Computed values

| Formula | Symmetry | experimental value | Method | Result |
|---|---|---|---|---|
| monoclinic Li4 S4 Zr1 | C2/m, no. 12 | - | an optimally tuned hybrid with spin-orbit coupling | calculated VBM–CBM gap 2.84 eV |
| trigonal potassium lanthanum sulfide | P-3m1, no. 164 | - | r2SCAN+rVV10 | D_calc 3.44 g/cc; ΔE vs. competing phases 66 meV atom⁻¹; atomization energy per atom 4.97 eV atom⁻¹ |
| Cs2SrCaBr6 | C2/m | - | HSE06 hybrid DFT | calculated VBM–CBM gap 5.71 eV |
| triclinic F3 Li1 Mn1 | P-1, no. 2 | - | r2SCAN meta-GGA | maximum on-site magnetic moment 4.24 μ_B; saturation magnetization 0.51 T; energy advantage of parallel spin alignment over the best alternative arrangement -19 meV per magnetic atom |
| rhombohedral F6 Hg1 Pb1 Tl2 | R3, no. 146 | - | r2SCAN+rVV10 | bulk modulus K 38 GPa |
| orthorhombic ordered KLi2Sb0.5As0.5 | Pmm2, no. 25 | - | HSE06 hybrid DFT | calculated VBM–CBM gap 1.30 eV |
| monoclinic Cu1 F7 Ir1 | C2/m, no. 12 | - | r2SCAN meta-GGA | maximum on-site magnetic moment 0.82 μ_B; saturation magnetization 0.00 T; energy advantage of parallel spin alignment over the best alternative arrangement -10 meV per magnetic atom |
| CaAu | Pm-3m | - | DFT (PBE) | calculated VBM–CBM gap 0.00 eV |
| MoO3 | Pm-3m | - | r2SCAN+U | shear modulus of elasticity 125 GPa; elastic modulus (E) 317 GPa |
| Ba2NiWO6 | Fm-3m | ordered moment 2.3 μB (perovskite, for Ni, neutron diffraction) | r2SCAN meta-GGA | maximum on-site magnetic moment 1.68 μ_B; saturation magnetization 0.00 T; energy advantage of parallel spin alignment over the best alternative arrangement -21 meV per magnetic atom |
| triclinic Br3 H2 N1 P1 | P-1, no. 2 | - | r2SCAN+D4 | formation energy from the elements -0.29 eV atom⁻¹ |
| tetragonal B2 Rh5 Sc2 Ti1 | P4/mbm, no. 127 | - | r2SCAN meta-GGA | formation energy from the elements -0.94 eV atom⁻¹ |
| tetragonal Br3 Fe1 Rb1 | I4/mcm, no. 140 | - | r2SCAN meta-GGA | current spin polarization along the optimal direction 0.0 %; maximal altermagnetic spin-splitting energy 0.00 eV; average altermagnetic spin splitting 0.000 eV; stabilization energy of the best altermagnetic state over the best non-altermagnetic state 0.0 meV per magnetic atom |
| trigonal Al3 C2 Ti4 | P3m1, no. 156 | - | r2SCAN meta-GGA | formation energy from the elements -0.59 eV atom⁻¹ |
| monoclinic La1 Ru1 Si2 | P2_1/m, no. 11 | - | r2SCAN meta-GGA | formation energy from the elements -0.88 eV atom⁻¹ |
| cubic Bi1 I3 Sr3 | Pm-3m, no. 221 | - | r2SCAN meta-GGA | net magnetic moment μ 0.00 Bohr magnetons per atom |